First-principles data

crystal & symmetry & system & functional & remark & result \\
\hline
Sn2PtSe6 & P-31m & - & r2SCAN+rVV10 & - & bulk modulus 33 GPa \\
BaSrPt2Te2 (barium strontium platinum telluride) & Imm2 & - & HSE06 & - & calculated band gap 0.00 eV \\
PtSe2 (platinum(IV) selenide) & R-3m & 2D slab, 1 monolayer & HSEsol & doubtful: this k-mesh is coarse for a metal & ionization potential 6.16 eV \\
Pd3PtTe6 (palladium platinum telluride) & Cm & - & PBEsol & - & density 9.191 g/cm³; mean distance to the nearest neighbour 2.656 Å; mean distance from Pt to its 6 nearest neighbours 2.655 Å; mean distance from Pd to its 6 nearest neighbours 2.678 Å \\
Na2CdTiO4 & I-4 & (100) surface, 12.7 Å film & LDA & - & calculated band gap 2.18 eV \\
ScZrTi2P2 (scandium zirconium titanium phosphide) & I4mm & neutral titanium vacancy, 30-atom supercell & PBEsol & - & density of states within about 0.4 eV of the Fermi level 0.746 states/eV per atom \\
MgSiO3 post-perovskite & Cmcm & (110) surface, 7.7 Å film & r2SCAN+rVV10 & - & surface energy 2.10 J/m² \\
BaLaCo2O5 (barium lanthanum cobalt oxide) & P4/mmm & - & r2SCAN+rVV10 & - & density of states within about 0.4 eV of the Fermi level 0.519 states/eV per atom; spin polarisation near the Fermi level -70.76 %; largest spin moment on one atom 2.398 μB \\
EuCdSn intermetallic & P63mc & (10-10) surface, 8.5 Å slab & PBEsol & - & spin polarisation near the Fermi level 75.94 %; largest spin moment on one atom 6.902 μB \\
Sr3IrN3 (strontium iridium nitride) & P63/m & (0001) surface, 10.5 Å slab & r2SCAN+D3(BJ) & - & work function 2.80 eV \\
Ti4CoCu3 intermetallic & I4mm & (100) surface, 8.6 Å slab & LDA & - & work function 4.38 eV \\
TiTa2W2Mo4 intermetallic & C2/m & - & EAM (force field) & - & bulk modulus 233 GPa \\